Formula  Symmetry  Case  Method  Result
hexagonal Nb<sub>4</sub>InC<sub>2</sub>Bi(11-20)  P-6m2  t<sub>film</sub> = 4.9 Å  r²SCAN  mean NN distance 2.322 Å; slab thickness between the outermost nuclei 4.354 Å; smallest interatomic separation 2.063 Å
monoclinic PbSnSTe(010)  Cm  t<sub>film</sub> = 10.7 Å  HSE06  mean NN distance 2.750 Å; slab thickness between the outermost nuclei 8.965 Å; smallest interatomic separation 2.429 Å
Sc3CoGa3Sn2  P-62m  (10-10) surface, 6.0 Å film  r²SCAN  mean NN distance 2.613 Å; slab thickness between the outermost nuclei 4.578 Å; smallest interatomic separation 2.440 Å
monoclinic Au<sub>3</sub>Sn<sub>2</sub>Ge<sub>2</sub>(001)  C2/m  t<sub>film</sub> = 18.7 Å  PBEsol  mean NN distance 2.647 Å; slab thickness between the outermost nuclei 17.37 Å; smallest interatomic separation 2.479 Å
CaAuIn  Pnma  (100) surface, 10.9 Å film  r²SCAN  mean NN distance 2.888 Å; slab thickness between the outermost nuclei 10.12 Å; smallest interatomic separation 2.744 Å
Zr<sub>3</sub>Ag<sub>5</sub>  -  slab model of the (110) surface, thickness of about 7 Å, with substitution of the outermost Ag by Mg  PBEsol  mean NN distance 2.807 Å; geometric thickness (center to center of the outermost atoms) 5.746 Å
NbNi8  I4/mmm  (100) surface, 15.0 Å film  PBEsol  mean NN distance 2.440 Å; slab thickness between the outermost nuclei 13.63 Å; smallest interatomic separation 2.352 Å
MgW4Ir5  P4/mmm  (110) surface, 3.9 Å film  r²SCAN  mean NN distance 2.588 Å; slab thickness between the outermost nuclei 2.246 Å; smallest interatomic separation 2.526 Å
Ag4CuS2  R-3m  (0001) surface, 7.1 Å film  r²SCAN  mean NN distance 2.487 Å; slab thickness between the outermost nuclei 4.492 Å; smallest interatomic separation 2.246 Å
orthorhombic MnAl<sub>2</sub>Ge(001)  Cmcm  t<sub>film</sub> = 7.9 Å  PBEsol  mean NN distance 2.456 Å; slab thickness between the outermost nuclei 6.416 Å; smallest interatomic separation 2.389 Å
Ba3Al2GeSi  -  (100) film, about 11 Å thick (on the ordered crystal's own axes), with Cd for the outermost Al  PBEsol  mean NN distance 2.925 Å; geometric thickness (center to center of the outermost atoms) 9.261 Å; nearest-neighbor distance between a substituted site and the rest of the film 2.692 Å
orthorhombic ZnSnO<sub>3</sub>(010)  Pnc2  t<sub>film</sub> = 15.6 Å  HSE06  mean NN distance 2.019 Å; slab thickness between the outermost nuclei 13.97 Å; smallest interatomic separation 1.932 Å